## SnZn5S3TeSe2 [Cm]
r²SCAN results
average Zn-site bond length (6 nearest neighbors): 2.918 angstrom